We ran transition-state theory on r2SCAN+rVV10 on tricarbonyl(trimethylenemethane)ruthenium adsorbed on a full inhibitor layer of ethanol (bound by EtOH → C2H5O* + ½ H2; 6.7 per nm²), less one molecule per cell, on clean W(110) (1.48 nm² supercell, gas pressure 10 Pa) (remark: not checked against measurements; it binds more strongly between the inhibitors; the reference layer relaxed to a lower form; with estimated vibrations) and found that its log10 of the equilibrium fractional coverage by the intact molecule, ignoring reactions (250 °C) is -10.5.

When bis(ethylcyclopentadienyl)ruthenium adsorbed on a full inhibitor layer of ethanol (bound by EtOH + OH* → C2H5O* + H2O; 4.1 per nm²), less one molecule per cell, on OH-terminated amorphous TiO2 (4.1 OH nm⁻²) (1.46 nm² supercell, gas pressure 10 Pa) is calculated with transition-state theory on optB88-vdW//r2SCAN+rVV10 (remark: not checked against measurements; one patch of a glass that a learned potential made; with estimated vibrations), the log10 of the equilibrium fractional coverage by the intact molecule, ignoring reactions (250 °C) is -5.4.